crystal  symmetry  system  functional  remark  electron affinity χ [eV]
Sn₂WO₅(010) surface  P2₁/c  O termination above Sn, from the bulk band edges  hybrid DFT (HSE06)  -  3.63
Ba2UO2(PO4)2  P-1  (111) surface, ending in 2 O over 4 O, from the bulk band edges  hybrid DFT (HSE06)  -  3.77
BaCa(O2)2  P-1  (1-10) surface, ending in O over BaCaO2, from the bulk band edges  hybrid DFT (HSE06)  -  0.05
LuMoO₄Br(001) surface  P1̄  O termination above Br and Mo, from the bulk band edges  hybrid DFT (HSE06)  -  5.39
RuSi2  Cmce  (001) surface, ending in Ru over 2 Si, from the bulk band edges  hybrid DFT (HSE06)  -  3.64
K₃DyAs₂S₈(110) surface  C2/c  K termination above As, from the bulk band edges  hybrid DFT (HSE06)  4f levels left out  3.39
KNa2P3O9  P-1  (010) surface, ending in half a plane of O over K, half a plane of O and P, from the bulk band edges  DFT (r2SCAN)  -  1.46
betaII-Li₂ZnSiO₄(120) surface  -  Li termination above O, Zn, half a layer of O and LiO, from the bulk band edges  hybrid DFT (HSE06)  -  1.23
TlCuHfS₃(011) surface  Cmcm  Cu termination above S, from the bulk band edges  hybrid DFT (HSE06)  -  3.91
BiMgO(AsO₄)  P1̄  (100) slab, BiO termination above O, from the bulk band edges  hybrid DFT (HSE06)  -  1.97
Ca₅Sn₂As₆(010) surface  Pbam  Ca termination above As, from the bulk band edges  r²SCAN+rVV10  -  2.11
Li₅NBr₂(011) surface  Immm  LiBr termination above Li, from the bulk band edges  DFT (r2SCAN)  -  1.31
GaAsO₄(110) surface  C222₁  GaO termination above O, from the bulk band edges  hybrid DFT (HSE06)  -  4.59
TiS₃(101̄) surface  P2₁/m  S termination above 2 S, from the bulk band edges  r²SCAN+rVV10  -  4.98
β-SeO₂(100) surface  Pmc2₁  half a layer of SeO termination above O, from the bulk band edges  r²SCAN+rVV10  -  3.20
trirutile V₂WO₆(001) surface  -  VO₂ termination above WO₂, from the bulk band edges  hybrid DFT (HSE06)  -  2.59